Formula, Space group, Theory, Result
Ti4GeN2, Cmcm, r²SCAN, clean-limit coherence length (r2SCAN) 3063 nm; clean-limit London penetration depth (r2SCAN) 78 nm; r2SCAN-calculated λ × mean-squared phonon energy 496 meV²; logarithmic average phonon frequency ω_log in r2SCAN 30.8 meV; Jd (clean limit) 0.55 MA/cm²
Tm2Ni2Sn, "P4/mbm, #127", r²SCAN, clean-limit coherence length (r2SCAN) 2155 nm; clean-limit London penetration depth (r2SCAN) 54 nm; r2SCAN-calculated λ × mean-squared phonon energy 75 meV²; logarithmic average phonon frequency ω_log in r2SCAN 11.8 meV
ErTl, "Pm-3m, #221", r²SCAN, clean-limit coherence length (r2SCAN) 3224 nm; clean-limit London penetration depth (r2SCAN) 49 nm; r2SCAN-calculated λ × mean-squared phonon energy 30 meV²; logarithmic average phonon frequency ω_log in r2SCAN 7.0 meV
Zr2AlN MAX phase, -, r²SCAN, clean-limit coherence length (r2SCAN) 1817 nm; λL (clean limit) 57 nm; r2SCAN-calculated λ × mean-squared phonon energy 367 meV²; logarithmic average phonon frequency ω_log in r2SCAN 24.4 meV